DFT results

thermally activated ALD of molybdenum on Mo(110) with [Mo(η6-PhEt)2] in the first half-cycle and NH3 in the second, doses: 10 Pa for 2 s then 100 Pa for 10 s, with 5 s purges, PhEt: ethylbenzene; a mean-field microkinetic model on RPBE//rev-vdW-DF2 (worse than guessing on published processes) (remark: this model missed its lab check; the model has no sink for the precursor's carbon, so any that stays limits growth; no growth of Mo; that may be false, as this functional puts deposition too far uphill); net Mo atom uptake per ALD cycle at 100 °C: 0.00 atoms/nm²; net Mo atom uptake per ALD cycle at 200 °C: 0.00 atoms/nm²; net Mo atom uptake per ALD cycle at 300 °C: 0.00 atoms/nm²; net Mo atom uptake per ALD cycle at 400 °C: 0.00 atoms/nm²